Simulation summary

LAK on r2SCAN geometries gives an O atom (bonded to 3 Ga; 3.32 Å from the defect) at interstitial H (charge +1; as a hydroxyl; nearest metals Ga at 2.4 Å, Ga at 2.5 Å, Ga at 2.6 Å, In at 2.8 Å and Ga at 2.8 Å) in amorphous In-Ga mixed oxide with a molar In-to-Ga ratio of 1:5 (remark: such values missed their lab check; a learned potential made the glass) a ¹⁷O quadrupolar coupling constant C_Q of 5.33 MHz.
r2SCAN predicts that an O atom (bonded to 2 Ga and 1 Zn; 2.53 Å from the defect) at interstitial H (charge +1; as a hydroxyl; nearest metals Ga at 2.3 Å, Ga at 2.4 Å, Ga at 2.6 Å, Zn at 2.6 Å and Zn at 3.0 Å) in amorphous Ga-Zn mixed oxide with a molar Ga-to-Zn ratio of 2:1 (remark: such values missed their lab check; a learned potential made the glass) has a ¹⁷O quadrupolar coupling constant C_Q of 4.25 MHz and an asymmetry ηQ of the quadrupole coupling tensor of 0.75.
r2SCAN predicts that an O atom (bonded to 2 In and 2 Ga; to 1 In and 2 Ga without the defect; 2.71 Å from the defect) at interstitial H (charge -1; as H on metal; nearest metals In at 1.8 Å, In at 1.8 Å, Ga at 3.0 Å, Ga at 3.1 Å and In at 3.3 Å) in amorphous In-Ga mixed oxide with a molar In-to-Ga ratio of 2:1 (remark: such values missed their lab check; a learned potential made the glass; usually not the lowest form at this charge) has a ¹⁷O quadrupolar coupling constant C_Q of -4.68 MHz and an asymmetry ηQ of the quadrupole coupling tensor of 0.45.
r2SCAN gives an O atom (neighbours Zn at 1.78 Å (which has 3 O), Zn at 1.91 Å (4 O), Zn at 1.91 Å (4 O); 3.05 Å from the defect) at an O vacancy holding one H (charge +1; as H on metal; the missing O was bonded to 1 Ga and 2 Zn; nearest metals Ga at 1.8 Å, Zn at 1.9 Å, Zn at 2.4 Å, Zn at 3.3 Å and Zn at 3.6 Å) in amorphous Ga-Zn oxide (Ga:Zn = 1:5) (remark: such values missed their lab check; a learned potential made the glass) a ¹⁷O quadrupolar coupling constant C_Q of 3.88 MHz and an asymmetry ηQ of the quadrupole coupling tensor of 0.82.
r2SCAN gives an O atom (bonded to 1 In and 2 Ga; 2.95 Å from the defect) at an O vacancy holding one H (charge +1; as H on metal; the missing O was bonded to 1 In and 3 Ga; nearest metals Ga at 1.9 Å, Ga at 1.9 Å, Ga at 2.4 Å, In at 2.7 Å and Ga at 3.2 Å) in amorphous In-Ga mixed oxide with a molar In-to-Ga ratio of 1:2 (remark: such values missed their lab check; a learned potential made the glass) a ¹⁷O quadrupolar coupling constant C_Q of 5.54 MHz and an asymmetry ηQ of the quadrupole coupling tensor of 0.59.
r2SCAN predicts that an O atom (bonded to 3 In and 1 Zn; 2.83 Å from the defect) at an O vacancy holding one H (charge +1; as H on metal; the missing O was bonded to 3 In; nearest metals In at 2.0 Å, In at 2.3 Å, In at 3.4 Å, In at 3.6 Å and In at 3.8 Å) in amorphous In-Zn mixed oxide with a molar In-to-Zn ratio of 2:1 (remark: such values missed their lab check; a learned potential made the glass; the sign means little, as η is near 1) has a ¹⁷O quadrupolar coupling constant C_Q of 2.39 MHz and an asymmetry ηQ of the quadrupole coupling tensor of 0.94.
r2SCAN gives an O atom (bonded to 3 Ga; 2.09 Å from the defect) at an O vacancy holding one H (charge -1; as H on metal; the missing O was bonded to 3 Ga; nearest metals Ga at 1.4 Å, Ga at 1.7 Å, Ga at 2.1 Å, Ga at 3.1 Å and Ga at 3.5 Å) in amorphous Ga2O3 (remark: such values missed their lab check; a learned potential made the glass; metals trap two of the electrons) a ¹⁷O quadrupolar coupling constant C_Q of 4.55 MHz and an asymmetry ηQ of the quadrupole coupling tensor of 0.88.
LAK on r2SCAN geometries gives an O atom (bonded to 2 In and 2 Zn; to 3 In and 1 Zn without the defect; 2.26 Å from the defect) at an O vacancy with one H 4.6 Å away (charge +1; as H on metal; the missing O was bonded to 1 In and 3 Zn; the metals nearest to the vacant site are Zn at 1.9 Å, Zn at 2.3 Å, In at 2.6 Å, Zn at 2.9 Å and Ga at 3.2 Å) in amorphous InGaZnO4 cooled from the melt at 270 K/ps (remark: such values missed their lab check; a learned potential made the glass; includes a lasting rearrangement of the glass) a ¹⁷O quadrupolar coupling constant C_Q of 2.56 MHz.
LAK on r2SCAN geometries predicts that an O atom (bonded to 2 In and 2 Ga; 2.69 Å from the defect) at an O vacancy (charge 0; the missing O was bonded to 2 In and 2 Ga; nearest metals Ga at 1.7 Å, Ga at 1.8 Å, In at 2.0 Å, In at 2.4 Å and In at 3.5 Å) in amorphous In-Ga-Zn-O (In:Ga:Zn = 3:2:1) (remark: such values missed their lab check; a learned potential made the glass; includes a lasting rearrangement of the glass) has a ¹⁷O quadrupolar coupling constant C_Q of -3.27 MHz.
r2SCAN gives an O atom (bonded to 1 In and 3 Ga; 3.67 Å from the defect) at an O vacancy with one H 3.0 Å away (charge -1; as H on metal; the missing O was bonded to 2 Ga and 1 Zn; the metals nearest to the vacant site are Zn at 1.8 Å, In at 2.0 Å, In at 2.5 Å, Ga at 3.3 Å and Ga at 3.5 Å) in amorphous In-Ga-Zn oxide (In:Ga:Zn = 2:3:1) (remark: such values missed their lab check; a learned potential made the glass; metals trap two of the electrons, and in HSE06 such forms are almost never as stable as charge +1; includes a lasting rearrangement of the glass) a ¹⁷O quadrupolar coupling constant C_Q of 3.77 MHz and an asymmetry ηQ of the quadrupole coupling tensor of 0.11.
r2SCAN predicts that an O atom (bonded to 3 Ga; 3.81 Å from the defect) at an O vacancy (charge +2; the missing O was bonded to 1 In and 2 Ga; nearest metals In at 2.2 Å, Ga at 2.4 Å, Ga at 2.8 Å, In at 2.9 Å and In at 3.4 Å) in amorphous In-Ga mixed oxide with a molar In-to-Ga ratio of 1:1 (remark: such values missed their lab check; a learned potential made the glass; includes a lasting rearrangement of the glass) has a ¹⁷O quadrupolar coupling constant C_Q of 4.94 MHz and an asymmetry ηQ of the quadrupole coupling tensor of 0.57.
LAK on r2SCAN geometries predicts that an O atom (bonded to 2 In and 2 Zn; 3.40 Å from the defect) at interstitial H (charge -1; as a hydroxyl; nearest metals Zn at 2.3 Å, Zn at 2.4 Å, In at 2.5 Å, Zn at 2.7 Å and Ga at 2.8 Å) in amorphous In-Ga-Zn oxide (In:Ga:Zn = 5:1:3) (remark: such values missed their lab check; a learned potential made the glass; the structure isn't a minimum in HSE06; it may ionize in a larger cell; metals trap two of the electrons, and in HSE06 such forms are almost never as stable as charge +1; includes a lasting rearrangement of the glass) has a ¹⁷O quadrupolar coupling constant C_Q of 2.39 MHz.